Simulation summary

formula & space group & case & functional & remark & result \\
\hline
GaIn$_2$As$_3$ & P3m1 & (11$\bar{2}$0) surface plane, film 4.2 angstroms in thickness & DFT-PBEsol & - & mean distance to the nearest neighbour 2.497 Å; distance between the film's outermost nuclei 2.804 Å; shortest distance between two atoms 2.398 Å \\
La$_2$C$_2$IBr & Cm & 2D slab, number of layers: 1 & PBE+D3(BJ) & doubtful & work function 4.63 eV \\